Simulation summary

Within LDA, MoPt2Se6 [P-3m1] (remark: doubtful: it includes the strain energy of another functional's geometry) is found to have a ΔEf of -0.35 eV atom⁻¹.
Measurements on unstrained Ni0.75Au0.25 (alloy, Fm-3m) find a saturation moment per atom of 0.32 μB (quenched solid solution, from saturation magnetisation extrapolated to 0 K). AuNi3 [R-3m] (lattice parameters set to AuCu3 values) was studied in WC, where its magnetic moment equals 0.45 μB per atom.
TiSiO4 [Cmmm] (-1.5% biaxial strain in the (010) plane) was studied in PET-OMat-S (machine-learned potential), where its volume per atom equals 9.1 A^3/atom.
Within PBE, SnSi5C2 [Cm] (-1.5% biaxial strain in the (001) plane) is found to have a density of states N(E) averaged over approximately EF ± 0.2 eV of 0.096 states/eV per atom, an energy difference ΔE with respect to the unstrained lattice of 5.332 meV atom⁻¹ and an average in-plane stress (σxx + σyy)/2 (tensile > 0) of -3.341 GPa.
CN4V5 [R-3m] (-1% (11-20) biaxial strain) was studied in PET-OMAD-S (machine-learned potential), where its energy difference ΔE with respect to the unstrained lattice equals 2.825 meV atom⁻¹ and its average in-plane stress (σxx + σyy)/2 (tensile > 0) equals -5.368 GPa.
Within PBE, CdSeTeZn [R3m] ((0001) biaxial strain, ε∥ = +1.6%, ε⊥ = 0) is found to have an avg. NN distance rNN of 2.601 angstrom, a shortest Te–X distance (X in the first shell) of 2.706 angstrom and a longest Te bond length in the first coordination shell of 2.866 angstrom.
Within GFN1-xTB (tight binding), wurtzite CuI (+1.6% [0001] uniaxial strain, lateral dimensions fixed) is found to have an energy difference ΔE with respect to the unstrained lattice of 2.088 meV atom⁻¹ and a uniaxial stress σ (positive in tension) of 1.425 GPa.
MnFe2 [C2/m] was studied in PET-OMat-S (machine-learned potential), where its volume per atom equals 11.2 A^3/atom.